DFT results

At the r2SCAN+rVV10 level, the etch step (*Si)3Si• + HBr(g) → (*Si)3SiBr + H(g) (the dangling bond taking Br from HBr) on slab of Si(111) whose top-layer atoms are each capped with one H (simulation box with 1.15 nm² in-plane area) shows a d(Si–Br) of the new bond in the product of 2.26 Å.